Task: estimate the r2SCAN+rVV10 result for HfSc₂MgTe₆ [C2/m].
Answer: theoretical direct gap Eg^dir 1.01 eV

Task: estimate the r2SCAN result for the (111) surface of GaCo₃FeTi₂Ge [Cmme].
Answer: surface energy γ 2.25 J/m^2

Task: estimate the r2SCAN result for the (101̄0) surface of TaHfN₂ [P6₃/mmc].
Answer: electron work function 3.49 eV

Task: estimate the SCAN result for SrAs₂O₆ [P3̄1m].
Answer: formation energy -1.95 eV per atom

Q: What does r2SCAN+rVV10 give for Al₄MgAs₄Te [Pmn2₁]?
A: The modulus of rigidity (G) is 34 GPa and the tensile modulus is 88 GPa.

Q: What does r2SCAN give for HgTiTe2 [P63/mmc]?
A: The atomic volume is 29.7 A^3/atom.

Task: estimate the HSE06 result for AgZn2GaO4 [I-42m].
Answer: formation energy -1.35 eV per atom

Task: estimate the r2SCAN result for Ag3Cr2O8 [P21/c].
Answer: formation energy -1.18 eV per atom

Q: What does r2SCAN+U+rVV10 give for Mn₃O₈Te₂ [C2/m]?
A: The formation energy is -1.60 eV per atom.

Q: What does DD-r2SCANH with spin-orbit coupling give for cubic GaN?
A: The theoretical band gap is 3.47 eV.
Measurements on GaN (F-43m) find a band gap of 3.23 eV (cubic, 300 K).

Task: estimate the r2SCAN+rVV10 result for the (101) surface of PbCl2-type SnCl₂.
Answer: surface energy γ 0.21 J/m^2

Task: estimate the r2SCAN+rVV10 result for the (001) surface of InCdCl₃ [Pnma].
Answer: valence band maximum below the vacuum level 6.04 eV

Task: estimate the r2SCAN result for Hf3TiO8 [P-1].
Answer: modulus of rigidity (G) 89 GPa and tensile modulus 231 GPa

Task: estimate the r2SCAN+rVV10 result for TaTiAg₃S₆ [P3].
Answer: formation energy -0.74 eV per atom

Q: What does PBEsol give for Mo₂Zr₂C₃As [P6₃/mmc]?
A: The density is 7.91 g/cc, the energy above the convex hull of competing phases is 62 meV atom⁻¹ and the density of states at the Fermi energy is 0.38 per eV per atom.

Q: What does r2SCAN give for the (001) surface of SrCa2Ti2O7 [Cmc21]?
A: The surface energy γ is 1.19 J/m^2.